Computed values

baddeleyite-type hafnium dioxide, point defect Sc_{Hf}, charge 0, spin 1/2, about C1 symmetry by PBEsol on HSE06 geometries (remark: a lower, rearranged state exists) -> net spin magnetization summed over all Hf sites -0.04 electrons, net spin magnetization summed over all O sites 1.05 electrons, net spin magnetization summed over all Sc sites -0.01 electrons
hafnium zirconate (HfZrO4) (space group #7), point defect La_{Hf}, polar orthorhombic phase, Hf and Zr in alternate (001) planes, charge 0, spin 1/2, about C1 symmetry by HSE06 hybrid DFT (remark: a lower, rearranged state exists; the defect's images may have set the spin's place) -> net spin magnetization summed over all Hf sites -0.03 electrons, net spin magnetization summed over all La sites 0.01 electrons, net spin magnetization summed over all O sites 1.03 electrons, net spin magnetization summed over all Zr sites -0.01 electrons
zircon-type hafnium(IV) silicate, point defect P_{Si}, charge -2, spin 1/2, about C1 symmetry by HSE06 hybrid DFT (remark: this charge is never the stable one) -> net spin magnetization summed over all Hf sites 0.05 electrons, net spin magnetization summed over all O sites 0.39 electrons, net spin magnetization summed over all P sites 0.51 electrons, net spin magnetization summed over all Si sites 0.05 electrons
elemental silicon-I, point defect Hf_{i}, charge +2, spin 1, about C3v symmetry by PBEsol on HSE06 geometries (remark: the ground state is unsure) -> net spin magnetization summed over all Hf sites 0.36 electrons, net spin magnetization summed over all Si sites 1.64 electrons